compound, space group, functional, formation energy [eV per atom]
GeSc₅Te₄, I4/m, r²SCAN+rVV10, -1.3